At the PBEsol ΔSCF on r2SCAN+rVV10 geometries level, a surface Mo atom (bonded to 10 Mo, and to Ti and Br of the adsorbate; level with the adsorbate-free surface's top heavy atom; one of 4 alike) beside reacted TiBr4 (split into Br2Ti (on Mo) and 2 × Br (on Mo)) on clean Mo(110) (at a coverage of 0.89/nm²) (remark: its lab check passed, but had no case like this; other products may be lower) shows a binding energy of the Mo 3d5/2 photoemission line (zero at the Fermi level, calibrated using one measured line) of 227.65 eV and a XPS chemical shift of Mo 3d5/2 from the substrate component of -0.25 eV.